Calculated properties

r2SCAN predicts that a C_Si-Va_Si pair in 4H-SiC (space group P6_3mc, no. 186) (hexagonal and quasi-cubic Si sites, net spin 2 μB at charge 0 and 3 μB at charge -1, metastable configuration at charge 0) (remark: may be a broken-symmetry spin state; the spin is unsure; such energies were too low in their lab check) has a vertical emission energy if radiative (electron capture at charge 0) of 1.48 eV, a vertical photoionization energy (electron release from charge -1) of 1.92 eV, a vertical emission energy if radiative (hole capture at charge -1) of 0.69 eV and a vertical photoionization energy (hole release from charge 0) of 1.12 eV.

PBEsol ΔSCF on r²SCAN+rVV10 geometries gives an N atom (bonded to 2 C and Zr, and to Ga of the surface) of intact adsorbed ZrCp(NMe2)3 on clean GaAs(110) slab (adsorbed at a surface density of 0.74 × 10¹⁴ per cm²) (remark: not checked against measurements) a core-level N 1s binding-energy shift (relative to N bonded to 2 C and Zr in gaseous ZrCp(NMe2)3, a mean over 3 such atoms) of 0.40 eV.

r²SCAN+rVV10 gives a surface Rh atom (bonded to 9 Rh, and to C and Ni of the adsorbate; 0.1 Å above the adsorbate-free surface's top heavy atom) beside the adsorbed product of the step Ni(CO)4 → Ni(CO)3* + CO* on Rh(111) (clean surface) (adsorbed at a surface density of 1.01 × 10¹⁴ per cm²) (remark: the product may have lower forms) a shortest bond length Rh-Rh of 2.70 Å, a longest bond length Rh-Rh of 2.72 Å, a bond length Rh-C (to the adsorbate) of 2.06 Å and a bond length Rh-Ni (to the adsorbate) of 2.58 Å.

RPBE//rev-vdW-DF2 gives atomic H on Me-amd/Ru(0001) (3.1 Me-amd per nm²) (1.59 nm² cell, Me-amd: N,N'-dimethylacetamidinate) (remark: the same calculation in rev-vdW-DF2 missed its lab check on clean surfaces) a formation energy (against H2(g)) of -0.38 eV.

HSE06//r²SCAN+rVV10 gives the clean (2×2) adatom-reconstructed Si(111) surface, with rest atoms, after uptake of 11.7 Br atoms/nm² (lateral cell area of 1.53 nm²) (remark: a rebuilt layer, which a real surface needn't reach; r2SCAN+rVV10 missed its lab check on level shifts; this coverage is unstable against its neighbours, or a lower structure was missed) a shift of the vacuum level from the unmodified surface (against the potential deep in the slab) of 0.89 eV.

PBE0-D3(BJ)/SMD//B3LYP-D4 gives the aqueous cleavage of the Si-O bond of Si(GeH3)3-OH (a cluster model of SiGe) by HF with H3O⁺ (3 further explicit waters, etchant at 1 mol/L, its parts already together, associative path) (remark: this method missed its lab check) a Gibbs energy of the reactant complex relative to the separated reactants (25 °C) of 13.8 kJ/mol, a Gibbs energy of the first transition state relative to the separated reactants (Si-F forms and H transfer, 25 °C) of 45.2 kJ/mol, a Gibbs energy of the intermediate relative to the separated reactants (adduct, 25 °C) of 42.6 kJ/mol and a Gibbs energy of the product complex relative to the separated reactants (25 °C) of 10.0 kJ/mol.

rev-vdW-DF2 predicts that monolayer GaSe-type AlSe on a polar monolayer of CuInP2Se6 (√3×√3 on 1×1 cells, rotated by 30°, the polar layer strained to fit, as the polar layer's dipole switches from away from GaSe-type AlSe to toward it) (remark: not checked against measurements) has a change in the electrostatic potential step (vacuum above minus below) of 0.571 V and a change in the mean electrostatic potential at GaSe-type AlSe's atoms relative to the polar layer's of 0.260 V.

r2SCAN predicts that a Zn atom (bonded to 4 O and 1 H; to 4 O without the defect; 2.16 Å from the defect) at interstitial H (charge -1; as H on metal; nearest metals Ga at 1.5 Å, Zn at 2.2 Å, Ga at 2.7 Å, Ga at 3.2 Å and Zn at 3.7 Å) in amorphous Ga-Zn oxide (Ga:Zn = 2:1) (remark: not checked against measurements; a learned potential made the glass; usually not the lowest form at this charge; without the cell's charged background, about 0.2 eV higher per unit of positive charge; with the core hole its sign may differ) has an initial-state Zn 1s binding-energy shift (relative to its element's mean in the defect-free film) of -0.18 eV and an initial-state Zn 1s binding-energy shift (relative to the same atom without the defect) of -0.10 eV.

RPBE//rev-vdW-DF2 gives Al(CH3)3F adsorbed on Al/Ru-terminated RuAl(110) (remark: the same calculation in rev-vdW-DF2 missed its lab check; a bond is so stretched that an adsorbate may be little more than its pieces; some starts fell apart, so it may be short-lived) a formation energy (against Al(s), CH4(g), HF(g) and H2(g)) of 1.01 eV.

r2SCAN predicts that a vacancy of Sb next to interstitial H in zinc-blende GaSb (space group F-43m) (charge +2, C3v symmetry, atom: the defect's H, with 1 Ga as neighbours) has an on-site force constant (stiffest axis, with all other atoms held) of 11.1 eV/Å², an on-site force constant (middle axis, with all other atoms held) of 0.90 eV/Å², an on-site force constant (softest axis, with all other atoms held) of 0.87 eV/Å² and a harmonic zero-point energy with H less that with D of 49 meV.

PBE0-D4//rev-vdW-DF2 predicts that gaseous BaC18H38N8 in the saturated vapor over solid Ba2(C9H19N4)4 (C9H19N4 has SMILES CC(=CC(C)=NN(C)C)[N-]N(C)C) (crystalline molecular solid, P-1 symmetry, primitive-cell Z = 1) (remark: the same calculation in rev-vdW-DF2 missed its lab check on differences between like compounds; melting and decomposition are ignored; this method overstates metal-organics' vapor pressures, on average over tenfold; a very soft mode may overstate the entropy and pressure) has a mole fraction (at the temperature where the vapor pressure is 1 Torr) of 1.

HSE06 gives La_Zr in zircon (ZrSiO4) a distance from the La atom to its nearest neighbour, O (charge +1) of 2.28 Å, a displacement of the La atom from the lattice site (charge +1) of 0.02 Å, a distance from the La atom to its nearest neighbour, O (charge -1) of 2.31 Å and a displacement of the La atom from the lattice site (charge -1) of 0.00 Å.